Calculated properties

- Ti2Co2NiSi4 (11-20) surface (P-3m1, trigonal), 3.8 Å thick layer: DFT (LDA) work function φ 4.09 eV
- TiWSi (Pnma, orthorhombic), Mg(Ti) center, site fraction 1/8: TM (remark: doubtful: it includes the strain energy of another functional's geometry) substitution energy E_sub 1.94 eV